{"compound": "tetragonal AlTiN2", "space_group": "I41/amd, No. 141", "system": "S bound to the Ti vacancy", "method": "PBEsol on rescaled r2SCAN geometries", "remark": "not checked against measurements; the small cell strains the interstitial, raising its energy; the lone vacancy reconstructs, with one Al atom moved from its own site to a site of Ti", "log₁₀ c_v for 50% S trapping at 100 °C (c_v in vacancies per host atom)": -22.8, "log₁₀ c_v for 50% S trapping at 400 °C (c_v in vacancies per host atom)": -12.6, "log₁₀ c_v for 50% S trapping at 800 °C (c_v in vacancies per host atom)": -7.8}
{"compound": "hydroxylated m-HfO2(-111) (2.3 terminal OH and 2.3 μ-OH per nm²)", "system": "band of the Al-C stretch of CH3 bonded to Al (mixed with the skeletal bend at Al bonded to two C and two O; rock of CH3 bonded to Al; one mode per cell) at the reacting site after the step O-H* + AlMe3 → O-AlMe2* + CH4, A_cell = 1.3 nm²", "method": "r2SCAN+rVV10", "remark": "such values missed their lab check in r2SCAN+rVV10; the product may have lower forms", "harmonic vibrational wavenumber ν̃ [cm-1]": 672, "harmonic freq. (deuterated, H → D) [cm-1]": 626}
{"compound": "gas-phase protolysis Ni(tmeda)Cl2 + H2O2 → Ni(tmeda)(OOH)Cl + HCl", "system": "tmeda: tetramethylethylenediamine", "method": "collision-limit rate theory on PBE0-D3(BJ)//ωB97X-D3(BJ)", "remark": "the same calculation in ωB97M-V missed its lab check on rates; no saddle was found, and the real rate may be far lower", "upper limit to log₁₀ k at 100 °C (high-pressure limit, k in cm³ molecule⁻¹ s⁻¹)": -21.4, "upper limit to log₁₀ k at 200 °C (high-pressure limit, k in cm³ molecule⁻¹ s⁻¹)": -19.0, "upper limit to log₁₀ k at 300 °C (high-pressure limit, k in cm³ molecule⁻¹ s⁻¹)": -17.5, "upper limit to log₁₀ k at 400 °C (high-pressure limit, k in cm³ molecule⁻¹ s⁻¹)": -16.3}
{"compound": "bare Ru(0001)", "system": "ordered monolayer of the phosphonic acid C7H9O3P (R-PO(OH)2 → RPO3H* + ½ H2, R = benzyl), 4.54 molecules per nm², 2 per cell", "method": "rev-vdW-DF2", "remark": "not checked against measurements", "energy change per molecule on reaction of the gas with the uncoated surface (negative if energy is released) [eV]": -2.25, "area-normalised energy of reaction between the uncoated substrate and the vapour (negative when exothermic) [eV/nm²]": -10.2, "surface work function prior to functionalisation [eV]": 5.34}
{"compound": "bare θ-TaN(0001), ending in Ta", "system": "surface Ta atom (bonded to H and 3 N; level with the adsorbate-free surface's top heavy atom) beside reacted EtOH (split into C2H5O (on Ta) and H (on Ta)), θ = 1.12 nm⁻²", "method": "PBEsol ΔSCF on r2SCAN+rVV10 geometries", "remark": "its lab check passed, but had no case like this; the surface is metastable, as it has a lower form; its calibration, in a metal, may not carry over; other products may be lower", "binding energy of the Ta 4f7/2 photoemission line (zero at the Fermi level, calibrated using one measured line) [eV]": 22.55}
{"compound": "hafnon (hafnium silicate)", "system": "P–vacancy defect pair (PSi–VSi), charge 0, spin 1/2, about C1 symmetry, nucleus: O with 1 O at 1.31 Å, part of the defect and with the most spin", "method": "hybrid DFT (HSE06)", "principal component of A(¹⁷O) with the smallest absolute value [MHz]": 56.4, "¹⁷O principal hyperfine coupling constant (middle by magnitude) [MHz]": 58.1, "¹⁷O HFC principal value A_ii (greatest in magnitude) [MHz]": -294, "core-polarization contribution to the ¹⁷O isotropic hyperfine coupling constant [MHz]": 97.5}
{"compound": "cubic tantalum", "space_group": "Im-3m, No. 229", "system": "B at an interstitial site (B_i), energetically preferred site, B with 6 neighboring Ta", "method": "DFT (r2SCAN)", "remark": "rough, from a coarse k-mesh", "V_rel [Å3]": 10.5}
{"compound": "cubic gallium arsenide", "system": "C–Li defect pair (C_As–Li_i), q = 0", "method": "DFT (r2SCAN)", "remark": "such values missed their lab check; one k-point can split like atoms by about 0.3 eV", "initial-state As 3d core-level binding-energy shift relative to the perfect crystal, averaged over 3 atoms 3.1 Å from the defect center [eV]": 0.05, "initial-state As 3d core-level binding-energy shift relative to the perfect crystal, averaged over 4 atoms 4.1 Å from the defect center [eV]": -0.03}
{"compound": "diamond cubic silicon", "space_group": "Fd-3m, No. 227", "system": "substitutional Te impurity (TeSi), zero net charge", "method": "DFT-PBEsol", "remark": "rough, as its electronic state depends on the k-points", "Te–Si distance to the 4 nearest Si neighbors [Å]": 2.66}
{"compound": "adsorbate cyclo[C(CH2CH3)(SiH2)CHCHCHCH] on a CoSi2(110) slab with Co and Si both in the terminating layer", "method": "rev-vdW-DF2", "total net Bader charge summed over the adsorbate atoms [e]": -1.05, "change in work function due to adsorption of one adsorbate per 1.21 nm² [eV]": -0.67, "highest harmonic wavenumber of the adsorbate [cm-1]": 3091}
{"compound": "SiHCl3* → SiCl3* + H* over Si-terminated tetragonal WSi2(112) in the presence of 4.8 CH3 per nm²", "system": "lateral cell area: 1.24 nm²", "method": "harmonic transition-state theory on RPBE//rev-vdW-DF2", "remark": "the layer rearranges into a higher form than its reference, and a lower one may exist; may be too fast, as any rise to the separated fragments isn't counted; the reactant is unbound in this method, so this means little", "log10 of the rate constant of the forward reaction in s⁻¹ at 200 °C": -12.6, "log10 of the rate constant of the forward reaction in s⁻¹ at 300 °C": -8.3, "log10 of the rate constant of the forward reaction in s⁻¹ at 400 °C": -5.3}
{"compound": "PtAl2", "space_group": "Fm-3m", "system": "dissolved Na, rich limits set by the pure elements or spontaneous vacancies, ignoring other compounds", "method": "PBEsol on r2SCAN geometries", "remark": "the same calculation in r2SCAN missed its lab check", "equilibrium activation energy Q for diffusion via Al vacancies in the Pt-rich limit, measured from its lowest-energy site [eV]": 1.80, "activation energy for Al-vacancy-mediated diffusion at equilibrium under Al-rich conditions, referenced to the most stable site [eV]": 3.30}
{"compound": "monoclinic zirconium dioxide", "space_group": "P21/c, No. 14", "system": "La–vacancy defect pair (LaZr–VO), charge 0, spin 1/2, on the O site with 3 Zr at a mean 2.09 Å, about C1 symmetry, nucleus: La with 7 O at 2.24 to 3.13 Å, part of the defect, 3.38 Å from the atom with the most spin", "method": "hybrid DFT (HSE06)", "Voronoi atomic spin population ρ [electrons]": 0.189, "integrated s spin density inside the atomic PAW sphere [electrons]": 0.007, "p-orbital spin population in the atom's PAW sphere [electrons]": 0.017, "N_d↑ − N_d↓ in the atom's PAW sphere [electrons]": 0.046, "f-orbital spin population in the atom's PAW sphere [electrons]": 0.009}
{"compound": "P21/c Hf0.75Zr0.25O2 with 6.25% of the cations replaced by Sr, charge-balanced by O vacancies at 3.12% site concentration", "system": "fully relaxed Hf23Zr7Sr2O62 supercell, one special quasi-random structure", "method": "DFT (LDA)", "remark": "not checked against measurements", "longest edge of the pseudocubic cell [Å]": 5.235}
{"compound": "amorphous InGaZnO4 with 6.9 OH/nm²", "system": "loss peak (mostly the O-H stretch of hydrogen-bonded OH bonded to Hf and In) in the infrared difference spectrum (after less before, reacting groups only, field normal to the surface, 20 cm-1 line width) of the step O-H* + O-HfCl3* → (O)2HfCl2* + HCl (earlier: HfCl4 binds at O-H and loses Cl as HCl), A_cell = 1.2 nm²", "method": "r2SCAN+rVV10", "remark": "not checked against measurements; one small patch, and a learned potential made the glass; the product may have lower forms", "loss of infrared intensity per cell, expressed as that of a single line of equal height [km/mol]": 260}
{"compound": "[Ga(C6H5N3)(H2O)5]^3+ + C6H5N3 <=> [Ga(C6H5N3)2(H2O)4]^3+ + H2O (aqueous)", "system": "ligand, in any protonation state: benzotriazole", "method": "ωB97M-V/SMD//B3LYP-D4 with 12 explicit outer waters", "remark": "this method missed its lab check; the method's mean absolute error on like measurements is 2.5 log units", "log10 of the association constant at 25 °C": 1.6, "standard Gibbs free energy change for the reaction at 25 °C [kJ mol⁻¹]": -8.9}
{"compound": "2H-molybdenum disulphide", "space_group": "P63/mmc, No. 194", "system": "P–vacancy defect pair (PS–VMo), 2H polytype, at the measured lattice, charge -3, atom: P with 3 S at 2.08 to 2.60 Å and 2 Mo at 2.47 Å, part of the defect", "method": "DFT (r2SCAN)", "ground-state partial charge on phosphorus from Bader analysis [e]": 0.23}
{"compound": "bare anatase-phase TiO2 (101) substrate", "system": "Cl atom (bonded to Si; one of 5 alike) of intact adsorbed Si2Cl6, θ = 0.86 nm⁻²", "method": "r2SCAN+rVV10", "remark": "at best metastable, as a reacted form is lower", "Cl-Si bond distance [Å]": 2.03, "height along the surface normal, measured from the adsorbate-free slab's topmost heavy atom [Å]": 2.8}
{"compound": "clean Ir(111)", "system": "band of the bend of CH bonded to two C, Ir and Pt (mixed with the C-C stretch of CH bonded to two C and Pt; C-C stretch of CH2 bonded to C and Ir; the 3rd highest in wavenumber of 5 such; one mode per cell) at the reacting site after the step Pt(MeCp)Me3 → C9H15Pt* + H* (Pt(MeCp)Me3 dissociates at a C-H bond of the ring's methyl), A_cell = 1.0 nm²", "method": "r2SCAN+rVV10", "remark": "not checked against measurements; the product may have lower forms", "infrared intensity per cell for polarization perpendicular to the surface [km/mol]": 0.4}
{"compound": "reaction AlH(iPr-amd)* → AlH* + iPr-amd* on Al-terminated Ni2Al3(10-11)", "system": "iPr-amd: N,N'-diisopropylacetamidinate", "method": "r2SCAN+rVV10//rev-vdW-DF2", "remark": "the same calculation in rev-vdW-DF2 missed its lab check", "intrinsic activation energy of the surface step, from the adsorbed reactant [eV]": 1.42}
{"compound": "*OCHCHCO → *OCCHCO + *H over Rh(100)", "method": "harmonic transition-state theory on rev-vdW-DF2", "remark": "this method missed its lab check on barriers", "log10 of the rate constant of the forward reaction in s⁻¹ at 200 °C": 7.5, "log10 of the rate constant of the forward reaction in s⁻¹ at 300 °C": 8.6, "log10 of the rate constant of the forward reaction in s⁻¹ at 400 °C": 9.3, "log10(k_rev/s⁻¹) at 300 °C, per site at unit coverages": 8.0, "log10 of the reaction probability per incident gas molecule at 300 °C": 0.0}
{"compound": "the intermediate in the aqueous cleavage of the Si-H bond of Si-H on the dimer of a nine-atom cage cut from Si(100) and capped with H (a cluster model of silicon) by HF2⁻ with NH4⁺", "system": "3 further explicit waters, etchant at 1 mol/L, its parts already together, associative path; at this point: adduct", "method": "ωB97M-V/SMD//B3LYP-D4", "Si-H Wiberg bond order (bond to the leaving group)": 0.91, "IAO-derived charge of the silicon center [e]": 0.32, "IAO-derived partial atomic charge on the H being displaced [e]": -0.13, "WBI(Si–F, new bond)": 0.21}
{"compound": "gaseous MgCp(OSiMe3)", "system": "name: (cyclopentadienyl)(trimethylsiloxo)magnesium", "method": "binary-encounter-Bethe (BEB) theory on Hartree-Fock orbitals with an ωB97M-V threshold", "remark": "not checked against measurements", "k_ion (Maxwellian electrons, k_BT = 2 eV) [m³/s]": 7.3e-16, "k_ion (Maxwellian electrons, k_BT = 3 eV) [m³/s]": 5.5e-15, "k_ion (Maxwellian electrons, k_BT = 5 eV) [m³/s]": 3.5e-14, "k_ion (Maxwellian electrons, k_BT = 10 eV) [m³/s]": 1.8e-13}
{"compound": "the aqueous cleavage of the Ti-N bond of Ti(OOH)(OH)2-NHTi(OH)3 (a cluster model of titanium nitride in peroxide) by H2O2 (keeping its O-O bond)", "system": "3 further explicit waters, etchant at 1 mol/L, a path on which the metal first binds the new group", "method": "ωB97M-V/SMD//B3LYP-D4", "remark": "this method missed its lab check; includes the metal's uptake of water; the metal may hold too few waters; forms with a further bridge, which can be much lower, were left out", "ΔG of the reactant complex vs. separated reactants (25 °C) [kJ mol⁻¹]": -1.2, "free energy of the Ti–O bond-forming transition state TS1 relative to the isolated reactants at 25 °C [kJ mol⁻¹]": 16.1, "free-energy difference at 25 °C (first intermediate, with the bond intact and a non-water entering group attached to the metal, minus separated reactants) [kJ mol⁻¹]": 5.9, "G_rel of intermediate 2 after coordination of a new non-water ligand to the metal and before bond cleavage (25 °C, reference: separated reactants) [kJ mol⁻¹]": -30.5, "ΔG(TS3, H transfer) vs. separated reactants at 25 °C [kJ mol⁻¹]": -27.0, "Gibbs free energy of the third intermediate (bond intact, new non-water ligand on the metal) relative to the separated reactants at 25 °C [kJ mol⁻¹]": -59.2}